We ran DFT (r2SCAN) on BaGe2As2 (P42mc, tetragonal) and found that its net magnetic moment μ is 0.0 μB/atom. We ran DFT-PBEsol on the magnesium iridium hydride Mg2IrH3 (Fmmm, orthorhombic) and found that its mass density is 6.14 g/cm3 and its DOS at the Fermi level is 0.11 per eV per atom.